We ran HSE06 on r2SCAN geometries on an O atom (bonded to 2 In and 1 Ga at 1.77 to 2.11 Å) in In-Ga-O in the amorphous phase (In:Ga at. ratio 1:2) (quenched, defect-free, sample ID 7) (remark: such values missed their lab check; a learned potential made the glass; the sign means little, as η is near 1) and found that its quadrupole coupling C_Q of ¹⁷O is 4.45 MHz.

We ran LAK on r2SCAN geometries on an O atom (bonded to 3 Ga and 1 Zn; 3.47 Å from the defect) at an O vacancy holding two H (charge +2; as one H on metal and a hydroxyl; the missing O was bonded to 3 Ga; nearest metals Ga at 1.8 Å, Ga at 1.8 Å, Ga at 2.5 Å, Ga at 3.3 Å and Ga at 3.4 Å) in amorphous Ga-Zn oxide (Ga:Zn = 5:1) (remark: such values missed their lab check; a learned potential made the glass) and found that its quadrupole coupling C_Q of ¹⁷O is -2.82 MHz.

When an O atom (bonded to 1 In, 1 Ga and 1 Zn; 2.88 Å from the defect) at two interstitial H from a split H2 (charge 0; as one H on metal and a hydroxyl; the metals nearest to either H are Zn at 1.6 Å, Zn at 2.5 Å, In at 2.6 Å, In at 2.6 Å and In at 2.8 Å) in amorphous In-Ga-Zn oxide (In:Ga:Zn = 1:1:2) is calculated with HSE06 on r2SCAN geometries (remark: such values missed their lab check; a learned potential made the glass), the quadrupole coupling C_Q of ¹⁷O is 5.97 MHz.

When an O atom (neighbours In at 2.15 Å (which has 6 O), In at 2.17 Å (5 O), In at 2.28 Å (6 O), In at 2.37 Å (5 O); 2.5 Å from the defect) at an O vacancy (charge +2; the missing O was bonded to 3 In; nearest metals In at 2.3 Å, In at 2.7 Å, In at 2.8 Å, Zn at 2.9 Å and Zn at 3.0 Å) in In-Zn-O in the amorphous phase (In:Zn at. ratio 2:1) is calculated with r²SCAN (remark: such values missed their lab check; a learned potential made the glass; includes a lasting rearrangement of the glass), the quadrupole coupling C_Q of ¹⁷O is 3.29 MHz and the field-gradient asymmetry η is 0.73.

When an O atom (bonded to 1 In, 1 Ga and 1 Zn; 3.19 Å from the defect) at two interstitial H from a split H2 (charge 0; as one H on metal and a hydroxyl; the metals nearest to either H are In at 1.9 Å, Zn at 2.4 Å, Zn at 2.4 Å, Zn at 2.5 Å and Zn at 2.5 Å) in amorphous indium gallium zinc oxide with an atomic ratio of In:Ga:Zn = 2:1:2 is calculated with LAK on r2SCAN geometries (remark: such values missed their lab check; a learned potential made the glass), the quadrupole coupling C_Q of ¹⁷O is 4.79 MHz.

We ran r²SCAN on an O atom (neighbours Ga at 1.88 Å (which has 4 O), In at 2.07 Å (5 O), In at 2.12 Å (5 O); 2.76 Å from the defect) at an O vacancy with one H 4.1 Å away (charge +1; as H on metal; the missing O was bonded to 2 Ga and 1 Zn; the metals nearest to the vacant site are Zn at 2.0 Å, Ga at 2.5 Å, Ga at 3.3 Å, In at 3.6 Å and In at 3.7 Å) in low-density non-crystalline InGaZnO4 (mass density 4.75 g/cm³) (remark: such values missed their lab check; a learned potential made the glass; includes a lasting rearrangement of the glass) and found that its quadrupole coupling C_Q of ¹⁷O is 5.46 MHz and its field-gradient asymmetry η is 0.46.

When an O atom (bonded to 1 In and 2 Ga; 3.37 Å from the defect) at interstitial H (charge +1; as a hydroxyl; nearest metals In at 2.5 Å, Ga at 2.6 Å, Zn at 2.6 Å, In at 2.6 Å and In at 2.7 Å) in amorphous indium gallium zinc oxide with an atomic ratio of In:Ga:Zn = 3:1:1 is calculated with LAK on r2SCAN geometries (remark: such values missed their lab check; a learned potential made the glass), the quadrupole coupling C_Q of ¹⁷O is 4.58 MHz.

We ran r²SCAN on an O atom (bonded to 3 In and 1 Ga; 3.71 Å from the defect) at interstitial H (charge -1; as a hydroxyl; nearest metals Zn at 2.4 Å, Zn at 2.6 Å, Ga at 2.7 Å, In at 2.7 Å and In at 3.0 Å) in amorphous In-Ga-Zn oxide (In:Ga:Zn = 3:2:1) (remark: such values missed their lab check; a learned potential made the glass; metals trap two of the electrons, and in HSE06 such forms are almost never as stable as charge +1; includes a lasting rearrangement of the glass) and found that its quadrupole coupling C_Q of ¹⁷O is 2.06 MHz and its field-gradient asymmetry η is 0.55.

When an O atom (bonded to 2 In and 2 Zn at 1.91 to 2.22 Å) in In-Zn-O in the amorphous phase (In:Zn at. ratio 5:1) (quenched, defect-free, sample ID 6) is calculated with HSE06 on r2SCAN geometries (remark: such values missed their lab check; a learned potential made the glass), the quadrupole coupling C_Q of ¹⁷O is -2.34 MHz.

We ran LAK on r2SCAN geometries on an O atom (bonded to 1 In and 3 Zn; 3.70 Å from the defect) at interstitial H (charge -1; as a hydroxyl; nearest metals Zn at 2.5 Å, Zn at 2.7 Å, In at 2.8 Å, Zn at 2.8 Å and In at 3.1 Å) in In-Zn-O in the amorphous phase (In:Zn at. ratio 1:2) (remark: such values missed their lab check; a learned potential made the glass; it may ionize in a larger cell; metals trap two of the electrons, and in HSE06 such forms are almost never as stable as charge +1; includes a lasting rearrangement of the glass; the sign means little, as η is near 1) and found that its quadrupole coupling C_Q of ¹⁷O is 2.64 MHz.

We ran r²SCAN on an O atom (bonded to 2 In and 1 Ga; to 3 In and 1 Ga without the defect; 2.79 Å from the defect) at an O vacancy holding two H (charge 0; as two H on metals; the missing O was bonded to 2 In and 2 Ga; nearest metals Ga at 1.8 Å, In at 2.3 Å, Ga at 2.5 Å, In at 2.6 Å and Ga at 3.5 Å) in In-Ga-O in the amorphous phase (In:Ga at. ratio 3:1) (remark: such values missed their lab check; a learned potential made the glass) and found that its quadrupole coupling C_Q of ¹⁷O is 4.99 MHz and its field-gradient asymmetry η is 0.46.

When an O atom (bonded to 2 In and 2 Zn at 1.93 to 2.25 Å) in amorphous indium gallium zinc oxide with an atomic ratio of In:Ga:Zn = 2:1:3 (quenched, defect-free, sample ID 6) is calculated with HSE06 on r2SCAN geometries (remark: such values missed their lab check; a learned potential made the glass; the sign means little, as η is near 1), the quadrupole coupling C_Q of ¹⁷O is 2.48 MHz.

When an O atom (bonded to 3 Ga; 3.10 Å from the defect) at an O vacancy (charge +2; the missing O was bonded to 3 Ga; nearest metals Ga at 1.9 Å, Ga at 1.9 Å, Ga at 2.0 Å, Ga at 3.1 Å and Ga at 3.2 Å) in amorphous Ga2O3 (a-Ga2O3) is calculated with r²SCAN (remark: such values missed their lab check; a learned potential made the glass), the quadrupole coupling C_Q of ¹⁷O is 6.52 MHz and the field-gradient asymmetry η is 0.28.

We ran LAK on r2SCAN geometries on an O atom (bonded to 2 Ga and 2 Zn; 2.96 Å from the defect) at an O vacancy holding one H (charge +1; as H on metal; the missing O was bonded to 2 Ga and 1 Zn; nearest metals Ga at 1.8 Å, Zn at 2.0 Å, Ga at 3.1 Å, Ga at 3.5 Å and Zn at 3.6 Å) in amorphous Ga-Zn oxide (Ga:Zn = 1:1) (remark: such values missed their lab check; a learned potential made the glass) and found that its quadrupole coupling C_Q of ¹⁷O is -3.83 MHz.

When an O atom (bonded to 3 Ga; 2.36 Å from the defect) at an O vacancy holding two H (charge 0; as two H on metals; the missing O was bonded to 3 Ga; nearest metals Ga at 2.0 Å, Ga at 2.1 Å, Ga at 2.5 Å, Ga at 3.4 Å and In at 3.5 Å) in In-Ga-O in the amorphous phase (In:Ga at. ratio 1:5) is calculated with LAK on r2SCAN geometries (remark: such values missed their lab check; a learned potential made the glass), the quadrupole coupling C_Q of ¹⁷O is 5.06 MHz.

When an O atom (bonded to 2 In and 1 Ga; to 3 In and 1 Ga without the defect; 1.72 Å from the defect) at interstitial H (charge -1; as a hydroxyl; nearest metals Ga at 2.4 Å, In at 2.6 Å, Ga at 2.8 Å, In at 3.0 Å and In at 3.1 Å) in In-Ga-O in the amorphous phase (In:Ga at. ratio 2:1) is calculated with r²SCAN (remark: such values missed their lab check; a learned potential made the glass; metals trap two of the electrons, and in HSE06 such forms are almost never as stable as charge +1), the quadrupole coupling C_Q of ¹⁷O is 3.39 MHz and the field-gradient asymmetry η is 0.68.

When an O atom (of a hydroxyl; neighbours In at 2.19 Å (which has 5 O), In at 2.27 Å (6 O), In at 2.29 Å (6 O); H at 0.987 Å; 0.99 Å from the defect) at interstitial H (charge +1; as a hydroxyl; nearest metals In at 2.6 Å, In at 2.7 Å, In at 2.8 Å, Zn at 3.0 Å and In at 3.1 Å) in In-Zn-O in the amorphous phase (In:Zn at. ratio 1:1) is calculated with r²SCAN (remark: such values missed their lab check; a learned potential made the glass), the quadrupole coupling C_Q of ¹⁷O is -5.19 MHz and the field-gradient asymmetry η is 0.43.

When an O atom (bonded to 1 In, 1 Ga and 1 Zn; 2.71 Å from the defect) at interstitial H (charge -1; as H on metal; nearest metals Zn at 1.8 Å, In at 1.9 Å, Ga at 2.9 Å, Zn at 2.9 Å and In at 3.1 Å) in amorphous indium gallium zinc oxide with an atomic ratio of In:Ga:Zn = 1:4:1 is calculated with LAK on r2SCAN geometries (remark: such values missed their lab check; a learned potential made the glass; usually not the lowest form at this charge), the quadrupole coupling C_Q of ¹⁷O is 4.72 MHz.

We ran LAK on r2SCAN geometries on an O atom (bonded to 4 In; to 3 In without the defect; 2.81 Å from the defect) at two interstitial H from a split H2 (charge 0; as one H on metal and a hydroxyl; the metals nearest to either H are In at 1.7 Å, In at 2.7 Å, In at 2.8 Å, In at 2.9 Å and In at 3.2 Å) in amorphous In2O3 (a-In2O3) (remark: such values missed their lab check; a learned potential made the glass; includes a lasting rearrangement of the glass; the sign means little, as η is near 1) and found that its quadrupole coupling C_Q of ¹⁷O is 2.68 MHz.

We ran r²SCAN on an O atom (bonded to 4 Zn at 1.90 to 2.07 Å) in In-Zn-O in the amorphous phase (In:Zn at. ratio 1:3) (quenched, defect-free, sample ID 5) (remark: such values missed their lab check; a learned potential made the glass; the sign means little, as η is near 1) and found that its quadrupole coupling C_Q of ¹⁷O is 1.99 MHz and its field-gradient asymmetry η is 1.

When an O atom (bonded to 1 Ga and 3 Zn; 3.21 Å from the defect) at an O vacancy holding one H (charge -1; as H on metal; the missing O was bonded to 1 In, 1 Ga and 2 Zn; nearest metals Zn at 1.9 Å, Zn at 2.0 Å, Ga at 2.0 Å, In at 2.2 Å and Zn at 2.8 Å) in amorphous indium gallium zinc oxide with an atomic ratio of In:Ga:Zn = 1:3:6 is calculated with r²SCAN (remark: such values missed their lab check; a learned potential made the glass; it may ionize in a larger cell; metals trap two of the electrons, and in HSE06 such forms are almost never as stable as charge +1), the quadrupole coupling C_Q of ¹⁷O is -2.81 MHz and the field-gradient asymmetry η is 0.07.

We ran r²SCAN on an O atom (bonded to 3 In and 1 Ga; 3.73 Å from the defect) at an O vacancy (charge +2; the missing O was bonded to 4 In; nearest metals In at 2.1 Å, In at 2.4 Å, In at 2.4 Å, In at 2.7 Å and In at 3.6 Å) in amorphous indium gallium zinc oxide with an atomic ratio of In:Ga:Zn = 10:1:1 (remark: such values missed their lab check; a learned potential made the glass) and found that its quadrupole coupling C_Q of ¹⁷O is 3.85 MHz and its field-gradient asymmetry η is 0.29.

We ran HSE06 on r2SCAN geometries on an O atom (bonded to 4 Zn at 1.81 to 2.41 Å) in Ga-Zn-O in the amorphous phase (Ga:Zn at. ratio 1:5) (quenched, defect-free, sample ID 7) (remark: such values missed their lab check; a learned potential made the glass) and found that its quadrupole coupling C_Q of ¹⁷O is 3.74 MHz.

We ran r²SCAN on an O atom (bonded to 2 In and 1 Zn; 3.68 Å from the defect) at interstitial H (charge -1; as a hydroxyl; nearest metals Ga at 2.3 Å, Zn at 2.5 Å, Zn at 2.8 Å, Ga at 2.9 Å and In at 2.9 Å) in amorphous In-Ga-Zn oxide (In:Ga:Zn = 2:3:1) (remark: such values missed their lab check; a learned potential made the glass; it may ionize in a larger cell; metals trap two of the electrons, and in HSE06 such forms are almost never as stable as charge +1) and found that its quadrupole coupling C_Q of ¹⁷O is 4.98 MHz and its field-gradient asymmetry η is 0.47.

When an O atom (bonded to 2 Ga and 1 Zn at 1.87 to 1.94 Å) in Ga-Zn-O in the amorphous phase (Ga:Zn at. ratio 2:1) (quenched, defect-free, sample ID 7) is calculated with HSE06 on r2SCAN geometries (remark: such values missed their lab check; a learned potential made the glass), the quadrupole coupling C_Q of ¹⁷O is 6.54 MHz.

When an O atom (bonded to 2 In and 2 Zn at 1.93 to 2.28 Å) in amorphous indium gallium zinc oxide with an atomic ratio of In:Ga:Zn = 5:1:3 (quenched, defect-free, sample ID 5) is calculated with r²SCAN (remark: such values missed their lab check; a learned potential made the glass), the quadrupole coupling C_Q of ¹⁷O is 4.20 MHz and the field-gradient asymmetry η is 0.73.

We ran LAK on r2SCAN geometries on an O atom (bonded to 1 Ga and 3 Zn; 2.93 Å from the defect) at interstitial H (charge -1; as H on metal; nearest metals Ga at 1.6 Å, Ga at 2.4 Å, Zn at 3.0 Å, Zn at 3.2 Å and Zn at 3.3 Å) in amorphous Ga-Zn oxide (Ga:Zn = 1:2) (remark: such values missed their lab check; a learned potential made the glass; usually not the lowest form at this charge; includes a lasting rearrangement of the glass) and found that its quadrupole coupling C_Q of ¹⁷O is -1.24 MHz.

When an O atom (bonded to 1 In and 4 Zn; 2.88 Å from the defect) at an O vacancy holding two H (charge 0; as two H on metals; the missing O was bonded to 2 In, 1 Ga and 1 Zn; nearest metals In at 2.0 Å, In at 2.2 Å, Ga at 2.3 Å, Zn at 2.8 Å and Ga at 3.3 Å) in amorphous indium gallium zinc oxide with an atomic ratio of In:Ga:Zn = 3:1:2 is calculated with LAK on r2SCAN geometries (remark: such values missed their lab check; a learned potential made the glass; includes a lasting rearrangement of the glass), the quadrupole coupling C_Q of ¹⁷O is 1.14 MHz.